First-principles data

HfZr3Se6 (#12) by r²SCAN -> electrons per atom (filled shells, Hf 5d) 2.9, electrons per atom (filled shells, Zr 4d) 3.0, electrons per atom (filled shells, Se 4p) 4.5, band centre from the Fermi level (filled shells, Se 4p) -4.28 eV
ScMg2Zn3 (#164) by r²SCAN -> electrons per atom (filled shells, Sc 3d) 2.5, band centre from the Fermi level (filled shells, Sc 3d) -1.72 eV, electrons per atom (filled shells, Zn 3d) 10, band centre from the Fermi level (filled shells, Zn 3d) -7.58 eV
Y2Ru2Ir3B4 (Fmmm) by r²SCAN -> electrons per atom (filled shells, Y 4d) 1.9, band centre from the Fermi level (filled shells, Y 4d) -2.83 eV, electrons per atom (filled shells, Ru 4d) 7.3, band centre from the Fermi level (filled shells, Ru 4d) -2.48 eV, electrons per atom (filled shells, Ir 5d) 7.8, band centre from the Fermi level (filled shells, Ir 5d) -3.81 eV
B2AsP (P-4m2) by r²SCAN -> electrons per atom (filled shells, B 2p) 2.7, electrons per atom (filled shells, As 4s) 1.3, band centre from the valence band top (filled shells, As 4s) -12.32 eV, electrons per atom (filled shells, As 4p) 3.1, band centre from the valence band top (filled shells, As 4p) -4.82 eV, electrons per atom (filled shells, P 3p) 3.2
Ti2WSi2 (#127) by r²SCAN -> electrons per atom (filled shells, Ti 3d) 3.0, band centre from the Fermi level (filled shells, Ti 3d) -2.32 eV, electrons per atom (filled shells, W 5d) 5.2, band centre from the Fermi level (filled shells, W 5d) -2.44 eV, electrons per atom (filled shells, Si 3p) 3.0, band centre from the Fermi level (filled shells, Si 3p) -3.99 eV
Bi12AlO20 (#197) by r²SCAN -> electrons per atom (filled shells, O 2p) 5.0, band centre from the Fermi level (filled shells, O 2p) -2.27 eV
Au8In2Sn (#71) by r²SCAN -> electrons per atom (filled shells, Au 5d) 9.7, band centre from the Fermi level (filled shells, Au 5d) -4.70 eV, electrons per atom (filled shells, In 5s) 1.3, band centre from the Fermi level (filled shells, In 5s) -5.93 eV, electrons per atom (filled shells, In 5p) 2.2, band centre from the Fermi level (filled shells, In 5p) -4.02 eV
Ba3Zn2Sn7 (Cmmm) by r²SCAN -> electrons per atom (filled shells, Sn 5p) 3.1, band centre from the Fermi level (filled shells, Sn 5p) -2.41 eV
AgNb2S4 (#156) by r²SCAN+rVV10 -> electrons per atom (filled shells, Ag 4d) 9.8, band centre from the Fermi level (filled shells, Ag 4d) -4.46 eV, electrons per atom (filled shells, Nb 4d) 4.1, electrons per atom (filled shells, S 3p) 4.5, band centre from the Fermi level (filled shells, S 3p) -3.66 eV
MnFeCoGa (#47) by r²SCAN -> electrons per atom (filled shells, Mn 3d) 5.8, band centre from the Fermi level (filled shells, Mn 3d) -2.55 eV, electrons per atom (filled shells, Fe 3d) 6.8, band centre from the Fermi level (filled shells, Fe 3d) -2.74 eV, electrons per atom (filled shells, Co 3d) 7.7, band centre from the Fermi level (filled shells, Co 3d) -2.73 eV
K3InF6 (Pn-3) by r²SCAN -> electrons per atom (filled shells, K 3p) 6.0, band centre from the valence band top (filled shells, K 3p) -9.37 eV, electrons per atom (filled shells, In 5s) 0.4, band centre from the valence band top (filled shells, In 5s) -3.30 eV, electrons per atom (filled shells, In 5p) 0.5, band centre from the valence band top (filled shells, In 5p) -1.78 eV
CaPtF5 (#15) by r²SCAN -> electrons per atom (filled shells, Pt 5d) 7.8, band centre from the valence band top (filled shells, Pt 5d) -3.03 eV, electrons per atom (filled shells, F 2p) 5.7, band centre from the valence band top (filled shells, F 2p) -4.96 eV